First-principles data

compound	space group	case	functional	remark	result
(OH + H)/Si0.5Ge0.5(100) (Si–OH and Ge–H on each dimer, alternate sides of the row)	-	B atom (bonded to 3 Cl, and to O of the surface) of intact adsorbed BCl3, adsorbed at an areal density of 0.82/nm²	HSE06 ΔSCF on r²SCAN+rVV10 geometries	its lab check passed, but had no case like this; one random arrangement of the alloy	core-level B 1s binding energy (from the vacuum level of the adsorbate-free surface, calibrated to one measured line) 197.79 eV
hydroxylated monoclinic HfO2(-111) slab carrying 2.3 terminal OH groups, 2.3 bridging OH groups and 2.3 H2O molecules per square nanometer of surface	-	O atom (bonded to H and C, and to Hf of the surface) of intact adsorbed EtOH, adsorbed at an areal density of 0.76/nm²	PBEsol ΔSCF on r²SCAN+rVV10 geometries	its lab check passed, but had no case like this	core-level O 1s binding energy (from the vacuum level of the adsorbate-free surface, calibrated to one measured line) 538.37 eV; core-level O 1s binding-energy shift (relative to the substrate's own line) 3.48 eV
ZB gallium(III) arsenide	-	B–vacancy defect pair (B_Ga–V_As), total spin moment of 0 μB in the +3 charge state and 1 μB in the +2 charge state	HSE06 hybrid DFT	one charge is never the lowest (negative U); such values missed their lab check	relaxation energy (charge +3, from the geometry of charge +2) 0.47 eV; Huang Rhys factor (charge +3, from the geometry of charge +2) 37; effective phonon energy (charge +3, along the +3/+2 configuration coordinate) 12 meV; relaxation energy (charge +2, from the geometry of charge +3) 0.20 eV; Huang Rhys factor (charge +2, from the geometry of charge +3) 19; effective phonon energy (charge +2, along the +3/+2 configuration coordinate) 10 meV
reaction Rh(EtCp)(CO)2* + H* → Rh(CO)2* + EtCpH* on Rh(111)	-	EtCpH: 1-ethylcyclopentadiene	harmonic transition-state theory on optB88-vdW//rev-vdW-DF2	the same calculation in rev-vdW-DF2 missed its lab check on barriers; a ligand is bound by another atom than usual; the path may rise further; only an estimate, as no saddle converged	log10 of the backward rate constant in s⁻¹ (300 °C, per site at unit coverages) 4.3
cubic Ru (ruthenium metal)	Fm-3m	fully relaxed (110)[1-10] shear deformation	RPBE	the same calculation in r2SCAN missed its lab check; in r2SCAN an instability sets in before the peak	ideal shear strength (first peak of the true stress) 26.0 GPa
amorphous gallium zinc oxide with an atomic Ga:Zn ratio of 1:1	-	O atom (of a hydroxyl; neighbours Zn at 2.06 Å (which has 5 O), Zn at 2.08 Å (4 O), Ga at 2.09 Å (5 O); H at 0.974 Å; 0.97 Å from the defect) at interstitial H (charge -1; as a hydroxyl; nearest metals Zn at 2.5 Å, Ga at 2.6 Å, Ga at 2.6 Å, Zn at 2.7 Å and Zn at 2.9 Å)	LAK on r²SCAN geometries	such values missed their lab check; a learned potential made the glass; metals trap two of the electrons	quadrupole coupling C_Q of ¹⁷O -6.02 MHz; field-gradient asymmetry η 0.52
(OH + H)/Si(100)-(2×1) (one pair per dimer, all OH on one side of the row)	-	reacted HI (split into I (on Si) and H (on Si)), adsorbed at an areal density of 0.85/nm²	r²SCAN on r²SCAN+rVV10 geometries	the surface is metastable, as it has a lower form; other products may be lower	shift of the vacuum level by the adsorbate (relative to the adsorbate-free surface) 0.35 eV
monoclinic ZrO2	P21/c	Nb on Zr's site next to interstitial F, charge -2, spin 1, about C1 symmetry, nucleus: Nb with 7 O at 2.07 to 2.35 Å, part of the defect and with the most spin	HSE06 hybrid DFT	transition-metal guests' couplings missed their lab check; the orbital term is left out, and may be large	axial ⁹³Nb hyperfine coupling b (A∥ = a + 2b) 18.5 MHz
HNMe2 adsorbed on GaN(0001), with three Cl for every four top Ga atoms	-	non-dissociative adsorption, θ = 0.95 nm⁻²	rev-vdW-DF2//r²SCAN+rVV10	not checked against measurements; the slab has an unscreened polarization field	adsorption energy (negative if bound) -0.30 eV
Q³ α-cristobalite SiO2(101) surface (4.9 SiOH nm⁻²)	-	band of the O-H stretch of OH bonded to Si (the higher in wavenumber of 2 such; one mode per cell) at the reacting site after the step O-HfCl3* + Me2NNH2 → O-HfCl2(NHNMe2)* + HCl (earlier: HfCl4 binds at O-H and loses Cl as HCl), cell area 1.6 nm²	r²SCAN+rVV10	not checked against measurements; the product may have lower forms	infrared intensity (per cell, field normal to the surface) 41 km/mol
wurtzite ZnO	P63mc	Li on Zn's site next to Li on Zn's site, in its lowest form at each charge	HSE06 hybrid DFT	not checked against measurements	relaxation volume (charge 0) 2.5 Å³; slope of the formation energy with tensile biaxial strain in the (001) plane (charge 0) -16 meV/%; slope of the formation energy with tensile strain under uniaxial stress along [100] (charge 0, minimum over orientations) -32 meV/%; slope of the formation energy with tensile strain under uniaxial stress along [100] (charge 0, maximum over orientations) 39 meV/%
the aqueous cleavage of the Sn-O bond of Sn(CH3)(OH)2-OSn(OH)2CH3 (a cluster model of a tin-oxo resist) by two HF	-	3 further explicit waters, etchant at 1 mol/L, its parts already together, a path on which the metal first binds the new group	ωB97M-V/C-PCM//B3LYP-D4	this method missed its lab check; includes the metal's uptake of water; the metal may hold too few waters; forms with a further bridge, which can be much lower, were left out	Gibbs energy of the first transition state relative to the separated reactants (Sn-F forms and H transfer, 25 °C) -23.3 kJ/mol; Gibbs energy of the first intermediate relative to the separated reactants (with the bond whole and a new group other than water on the metal, 25 °C) -77.0 kJ/mol; Gibbs energy of the second transition state relative to the separated reactants (Sn-F forms and H transfer, 25 °C) -65.7 kJ/mol; Gibbs energy of the second intermediate relative to the separated reactants (with the bond whole and a new group other than water on the metal, 25 °C) -105.4 kJ/mol; Gibbs energy of the third transition state relative to the separated reactants (Sn-O breaks, 25 °C) -61.5 kJ/mol